Computed values

v2-sregTM predicts that Co6Pd2Sn3Sb (space group Pmm2) has a net spin moment of 0.53 Bohr magnetons per atom.